ZrN (Fm-3m), Mg on Zr's site, rich limits set by the pure elements or spontaneous vacancies, ignoring other compounds
functional: PBEsol on r²SCAN geometries
remark: not checked against measurements
solution energy of Mg under Zr-rich conditions, relative to bulk Mg: 1.12 eV
solution energy of Mg under N-rich conditions, relative to bulk Mg: -1.86 eV

VN (vanadium mononitride) (P-6m2), F at a vacancy trap on the N sublattice, F next to 6 V and 8 N, including the vacancy's formation, F taken from HF with release of H2, removed N referred to the pure element
functional: r²SCAN+rVV10 on rescaled r²SCAN geometries
remark: not checked against measurements
solution energy without ZPE correction: 3.06 eV
impurity solution energy after r2SCAN zero-point correction: 3.02 eV

RuTi (Pm-3m), zinc replacing titanium
functional: PBEsol on r²SCAN geometries
remark: not checked against measurements; may not be converged with the cell's size
solution energy of Zn relative to bulk Zn and bulk Ti: 0.86 eV

Nb (niobium metal) (Im-3m), bismuth substitutional
functional: PBEsol on r²SCAN geometries
remark: not checked against measurements
heat of solution of Bi from bulk bismuth: -0.05 eV

NiSi2 (nickel disilicide) (Fm-3m), beryllium replacing nickel, rich limits set by the pure elements or spontaneous vacancies, ignoring other compounds
functional: PBEsol on r²SCAN geometries
remark: not checked against measurements
solution energy of Be under Ni-rich conditions, relative to bulk Be: 2.17 eV
solution energy of Be under Si-rich conditions, relative to bulk Be: 0.82 eV

PtAl2 (Fm-3m), Co on Al's site, rich limits set by the pure elements or spontaneous vacancies, ignoring other compounds
functional: optB86b-vdW on r²SCAN geometries
remark: not checked against measurements
solution energy of Co under Pt-rich conditions, relative to bulk Co: 0.47 eV
solution energy of Co under Al-rich conditions, relative to bulk Co: 1.79 eV

Ta2C (P-3m1), K on Ta's site, rich limits set by the pure elements or spontaneous vacancies, ignoring other compounds
functional: r2SCAN
remark: not checked against measurements
solution energy of K under Ta-rich conditions, relative to bulk K: 7.76 eV
solution energy of K under C-rich conditions, relative to bulk K: 6.67 eV

amorphous GeSe2, one Ne atom, at one cell's lowest site, centred 3.45 Å from the nearest atom of the undisturbed glass, closest contact Ne to Se 3.50 Å
functional: rev-vdW-DF2 on r²SCAN+rVV10 geometries
remark: not checked against measurements; a learned potential made the glass
incorporation energy relative to the isolated gas species (negative if bound): -0.08 eV

NiSi (Pnma), Ca on Ni's site, rich limits set by the pure elements or spontaneous vacancies, ignoring other compounds
functional: RPBE on r²SCAN geometries
remark: not checked against measurements
solution energy of Ca under Ni-rich conditions, relative to bulk Ca: 4.04 eV
solution energy of Ca under Si-rich conditions, relative to bulk Ca: 3.11 eV

interstitial Mo solute atom in hydrogen-containing amorphous silicon nitride (SiN:H, 20% H), charge 0, mean over cells' lowest sites
functional: HSE06 on r²SCAN geometries
remark: not checked against measurements; the glass is a bond-switching model; the glass settled further in some cells
solution energy with a gas-phase Mo atom as reference: -2.73 eV

VC (Fm-3m), B trapped at a vacancy of V, B next to 4 C, host C displaced off the lattice sites, including the vacancy's formation, B taken from B2H6 with release of H2, removed V referred to the pure element
functional: r²SCAN+rVV10 on rescaled r²SCAN geometries
remark: not checked against measurements; run without spin, though r2SCAN would give the crystal moments
solution energy without ZPE correction: 3.82 eV
impurity solution energy after r2SCAN zero-point correction: 3.50 eV

TaC (Fm-3m), Br trapped at a vacancy of Ta, Br next to 5 Ta and 9 C, host C displaced off the lattice sites, including the vacancy's formation, Br taken from HBr with release of H2, removed Ta referred to the pure element
functional: r2SCAN
remark: not checked against measurements
solution energy without ZPE correction: 9.48 eV
heat of solution with zero-point correction: 9.50 eV

WSi2 (tungsten disilicide) (I4/mmm), antimony replacing tungsten
functional: optB86b-vdW on r²SCAN geometries
remark: not checked against measurements; may not be converged with the cell's size
solution energy of Sb relative to bulk Sb and bulk W: 6.69 eV

V2N (P-31m), Mo on V's site
functional: r2SCAN
remark: not checked against measurements
solution energy of Mo relative to bulk Mo and bulk V: 1.22 eV

Hf (hafnium) (P63/mmc), titanium substitutional
functional: PBEsol on r²SCAN geometries
remark: not checked against measurements
heat of solution of Ti from bulk titanium: 0.15 eV

interstitially incorporated Cu in amorphous Ti37Al27C36, relaxed from the largest voids, mean over sites
functional: RPBE on r²SCAN geometries
remark: not checked against measurements; a learned potential made the glass; an estimate, as the glass settled further at some sites
incorporation energy with respect to bulk Cu: 0.01 eV

extra Mo atom in densified amorphous SiO2, charge +1, Fermi level at mid-gap, mean over cells' lowest sites
functional: DD-PBE0 on r²SCAN geometries
remark: not checked against measurements; the glass is a bond-switching model
solution energy with a gas-phase Mo atom as reference: -1.64 eV

RhSi (rhodium silicide) (Pnma), P at a vacancy trap on the Si sublattice, P next to 6 Rh and 2 Si, including the vacancy's formation, P taken from PH3 with release of H2, removed Si referred to the pure element
functional: RPBE on rescaled r²SCAN geometries
remark: not checked against measurements
solution energy without ZPE correction: 0.41 eV
impurity solution energy after r2SCAN zero-point correction: 0.24 eV

Pd2Si (palladium silicide) (P-62m), hafnium replacing palladium, the lowest of the inequivalent sites
functional: r2SCAN
remark: not checked against measurements; the whole cell distorts, so it may depend on the cell's size
solution energy of Hf relative to bulk Hf and bulk Pd: -0.16 eV

interstitially incorporated Na in amorphous Ru50Ti50, relaxed from the largest voids, mean over sites
functional: r2SCAN
remark: not checked against measurements; a learned potential made the glass
incorporation energy with respect to bulk Na: 2.68 eV
E_sol at the saddle point of the easiest hop, referenced to bulk Na: 3.45 eV

TiTaN2 (I41/amd), manganese replacing tantalum, an ordered alloy
functional: optB86b-vdW on r²SCAN geometries
remark: not checked against measurements
solution energy of Mn relative to bulk Mn and bulk Ta: 1.62 eV

Mo3Si (trimolybdenum silicide) (Pm-3n), copper replacing molybdenum, rich limits set by the pure elements or spontaneous vacancies, ignoring other compounds
functional: PBEsol on r²SCAN geometries
remark: not checked against measurements
solution energy of Cu under Mo-rich conditions, relative to bulk Cu: 1.95 eV
solution energy of Cu under Si-rich conditions, relative to bulk Cu: 1.46 eV

Ta4N3 (I4/mmm), nickel replacing tantalum, vacancy-ordered rock-salt structure, the lowest of the inequivalent sites
functional: optB86b-vdW on r²SCAN geometries
remark: not checked against measurements
solution energy of Ni relative to bulk Ni and bulk Ta: 1.54 eV

interstitially incorporated Mo in amorphous MgAl2O4, charge +3, Fermi level at mid-gap, mean over cells' lowest sites
functional: r2SCAN
remark: not checked against measurements; a learned potential made the glass
incorporation energy with respect to bulk Mo: 3.04 eV
solution energy with a gas-phase Mo atom as reference: -2.58 eV

Nb4N3 (I4/mmm), titanium interstitial
functional: optB86b-vdW on r²SCAN geometries
remark: not checked against measurements
heat of solution of Ti from bulk titanium: 5.32 eV

an extra Y atom in amorphous SiOₓ with x = 1.5, charge +3, Fermi level at mid-gap, mean over cells' lowest sites
functional: r2SCAN
remark: not checked against measurements; the glass is a bond-switching model; the glass settled further in some cells
incorporation energy with respect to bulk Y: 2.61 eV
solution energy with a gas-phase Y atom as reference: -1.50 eV

Ti (titanium) (P63/mmc), nickel substitutional
functional: PBEsol on r²SCAN geometries
remark: not checked against measurements
heat of solution of Ni from bulk nickel: -0.11 eV

MoC (molybdenum monocarbide) (P-6m2), silicon replacing molybdenum, rich limits set by the pure elements or spontaneous vacancies, ignoring other compounds
functional: PBEsol on r²SCAN geometries
remark: not checked against measurements
solution energy of Si under Mo-rich conditions, relative to bulk Si: 3.85 eV
solution energy of Si under C-rich conditions, relative to bulk Si: 3.40 eV

amorphous SiO2 of ordinary density, built by bond switching, one Cl2 molecule, at one cell's lowest site, centred 3.1 Å from the nearest atom of the undisturbed glass, closest contact Cl to O 3.15 Å
functional: PBE0-D3(BJ) on r²SCAN+rVV10 geometries
remark: not checked against measurements; the glass is a bond-switching model
incorporation energy relative to the isolated gas species (negative if bound): -0.47 eV

an extra Co atom in amorphous Ta3N5, charge +2, Fermi level at mid-gap, mean over cells' lowest sites
functional: PBEsol on r²SCAN geometries
remark: not checked against measurements; a learned potential made the glass; the glass settled further in some cells; this method may prefer other sites
incorporation energy with respect to bulk Co: -0.46 eV
solution energy with a gas-phase Co atom as reference: -6.28 eV

ZrB2 (P6/mmm), Ag on B's site, rich limits set by the pure elements or spontaneous vacancies, ignoring other compounds
functional: optB86b-vdW on r²SCAN geometries
remark: not checked against measurements; may not be converged with the cell's size
solution energy of Ag under Zr-rich conditions, relative to bulk Ag: 3.91 eV
solution energy of Ag under B-rich conditions, relative to bulk Ag: 5.49 eV

interstitially incorporated W in amorphous GeSe, charge +6, Fermi level at mid-gap, mean over cells' lowest sites
functional: r2SCAN
remark: not checked against measurements; a learned potential made the glass
incorporation energy with respect to bulk W: 4.26 eV
solution energy with a gas-phase W atom as reference: -3.67 eV